DFT results

the gas-phase dissociation GaCl2(hmds)⁻ → GaCl(hmds)⁻ + Cl, hmds: bis(trimethylsilyl)amido
functional: ωB97M-V//ωB97X-D3(BJ)
remark: not checked against measurements
dissociation energy at 0 K: 3.09 eV

gas-phase dissociation NbCl4(OiPr)⁻ → NbCl3(OiPr) + Cl⁻
functional: ωB97M-V//ωB97X-D3(BJ)
remark: not checked against measurements
dissociation energy at 0 K: 2.43 eV

gas-phase fragmentation MgH(NiPr₂)⁺ → Mg(NiPr₂)⁺ + H with rearrangement of the fragment ion
functional: ωB97M-V//ωB97X-D3(BJ)
remark: not checked against measurements
dissociation energy at 0 K: 2.48 eV

gas-phase dissociation YCp2H⁺ (rearranged) → YCpH + Cp⁺
functional: ωB97M-V//ωB97X-D3(BJ)
remark: not checked against measurements
dissociation energy at 0 K: 5.95 eV

the gas-phase dissociation WCl5(NMe3)⁺ → WCl4(NMe3)⁺ + Cl
functional: ωB97M-V//ωB97X-D3(BJ)
remark: not checked against measurements; far from the other functionals
dissociation energy at 0 K: 1.74 eV

gas-phase dissociation PtCpMe3⁺ → PtMe3⁺ + Cp
functional: ωB97M-V//ωB97X-D3(BJ)
remark: not checked against measurements
dissociation energy at 0 K: 2.11 eV

gas-phase dissociation ScH(iPr)2⁻ (rearranged) → ScH(iPr) + iPr⁻
functional: ωB97M-V//ωB97X-D3(BJ)
remark: not checked against measurements
dissociation energy at 0 K: 3.32 eV

the gas-phase dissociation Ru(vtms)(CO)4⁺ → Ru(vtms)(CO)3⁺ + CO, vtms: vinyltrimethylsilane
functional: ωB97M-V//ωB97X-D3(BJ)
remark: not checked against measurements; far from the other functionals
dissociation energy at 0 K: 0.86 eV

gas-phase dissociation PCl2(hmds)⁺ → PCl2⁺ + hmds, hmds: bis(trimethylsilyl)amido
functional: ωB97M-V//ωB97X-D3(BJ)
remark: not checked against measurements
dissociation energy at 0 K: 4.01 eV

gas-phase dissociation Nb(O)HEt2⁻ (rearranged) → Nb(O)HEt⁻ (rearranged) + C2H5
functional: ωB97M-V//ωB97X-D3(BJ)
remark: not checked against measurements
dissociation energy at 0 K: 2.58 eV

gas-phase dissociation V(SiMe3)Cl3⁺ (rearranged) → V(SiMe3)Cl2⁺ (rearranged) + Cl
functional: ωB97M-V//ωB97X-D3(BJ)
remark: not checked against measurements
dissociation energy at 0 K: 3.28 eV

gas-phase dissociation dmap⁺ (rearranged) → (CH3)2NCH2CHO⁺ + CH3, parent molecule: 1-dimethylamino-2-propoxyl radical
functional: ωB97M-V//ωB97X-D3(BJ)
remark: not checked against measurements
dissociation energy at 0 K: 4.00 eV

gas-phase dissociation Co(MeCp)(C4H6)⁻ (rearranged) → Co(C4H6) + MeCp⁻, ligand: butadiene
functional: ωB97M-V//ωB97X-D3(BJ)
remark: not checked against measurements; the double hybrid and the other functionals disagree; a ground state's spin is unsure
dissociation energy at 0 K: 2.45 eV

gas-phase dissociation S(OH)(OtBu)⁺ → S(OtBu) + OH⁺
functional: ωB97M-V//ωB97X-D3(BJ)
remark: not checked against measurements
dissociation energy at 0 K: 8.15 eV

gas-phase dissociation Ti(OMe)4(SMe2)⁺ → Ti(OMe)3(SMe2)⁺ + OCH3
functional: ωB97M-V//ωB97X-D3(BJ)
remark: not checked against measurements
dissociation energy at 0 K: 1.21 eV

gas-phase dissociation Cu(OH)(iPr-amd)⁻ (rearranged) → Cu(iPr-amd)⁻ (rearranged) + OH, iPr-amd: N,N'-diisopropylacetamidinato
functional: ωB97M-V//ωB97X-D3(BJ)
remark: not checked against measurements; the double hybrid and the other functionals disagree
dissociation energy at 0 K: 4.65 eV